Calculated properties

| formula | symmetry | method | compression modulus [GPa] |
|---|---|---|---|
| CdB14As4P12 | P-42m, No. 111 | GGA-PBEsol | 122 |
| ZnNi2Fe | I4/mmm, No. 139 | r²SCAN | 182 |
| Pd7CuS8 | P-4, No. 81 | r²SCAN | 118 |
| Al3KO5 | P212121, No. 19 | r²SCAN | 106 |
| SnGaI3 | R-3, No. 148 | r²SCAN+rVV10 | 16 |
| Nb12N13 | P63/m, No. 176 | r²SCAN | 303 |
| Bi2Y5Te4 | R-3m, No. 166 | r²SCAN+rVV10 | 37 |
| LiBa2Th2ONF8 | I-4m2 | r²SCAN+rVV10 | 106 |
| Y2ZnMn4Te4O24 | P-1 | r²SCAN+U | 119 |
| WTeO5 | P21, No. 4 | r²SCAN+rVV10 | 37 |
| Al2HgAg3 | P-6m2, No. 187 | r²SCAN | 91 |
| Hf7PdO16 | Cc, No. 9 | r²SCAN | 153 |
| SnAl4O8 | C2/m, No. 12 | r²SCAN | 162 |
| Au4Pt12Pd4Nb7 | C2/m, No. 12 | r²SCAN | 236 |
| Hf7TeO16 | P21 | r²SCAN | 193 |
| Cu2Zr2Mg | P4/mbm, No. 127 | GGA-PBEsol | 109 |
| GeSiO4 | C2221, No. 20 | GGA-PBEsol | 17 |
| N-apatite Dy5Si3O12N | - | GGA-PBEsol | 121 |
| B2 MnV | - | r²SCAN | 91 |
| Pt3Pd2 | R-3m, No. 166 | r²SCAN | 233 |
| Pd16Nb7Ta3 | Pmmm, No. 47 | r²SCAN | 209 |
| Ag2PbMgS4 | I-4 | r²SCAN | 54 |
| MgHf2N2Se2 | R-3m | r²SCAN+rVV10 | 131 |
| NiAs-type BiRh | P63/mmc, No. 194 | r²SCAN | 128 |